Within r²SCAN+rVV10 and r²SCAN, GeSe2 (germanium diselenide) in Fdd2, orthorhombic is found to have a maximum thickness-shear-mode (TSM) coupling coefficient k² of 0.4 %, a largest effective e31 of a substrate-clamped film of 0.13 C/m2 and a (e31,f²/ε)_max of 0.3 GPa. La3BiS6 in R-3, rhombohedral was studied in r²SCAN+rVV10 and r²SCAN, where its position of the strongest infrared absorption band equals 214 cm⁻¹, its integrated molar absorption coefficient of the strongest IR band equals 1983 km/mol, its total integrated IR intensity equals 6180 km/mol and its highest infrared-active longitudinal optical mode frequency equals 316 cm⁻¹.